Computed values

MgHfZr6 [P4/mmm] | r2SCAN | E$_f$ 0.05 eV per atom
MoTiSr$_2$O$_6$ [C2/m] | r2SCAN+U | Ti 3d electron count per atom (filled states) 2.0 | DOS-weighted average of E − E$_{VBM}$ over occupied Ti 3d states -4.58 eV | Mo 4d electron count per atom (filled states) 3.8 | DOS-weighted average of E − E$_{VBM}$ over occupied Mo 4d states -4.08 eV | O 2p electron count per atom (filled states) 5.1 | DOS-weighted average of E − E$_{VBM}$ over occupied O 2p states -3.71 eV
PdRhLaP$_2$ [P4/nmm] | r2SCAN | imaginary part of the dielectric constant due to interband transitions at 0.5 eV 47 | imaginary part of the dielectric constant due to interband transitions at 0.75 eV 30 | imaginary part of the dielectric constant due to interband transitions at 1 eV 21 | imaginary part of the dielectric constant due to interband transitions at 1.25 eV 19 | imaginary part of the dielectric constant due to interband transitions at 1.5 eV 17 | imaginary part of the dielectric constant due to interband transitions at 2 eV 11
Rb4SnGeTe6 [P1] | r2SCAN+rVV10 | closest Ge–Te contact distance 2.53 Å | closest Sn–Te contact distance 2.69 Å | closest Rb–Te contact distance 3.62 Å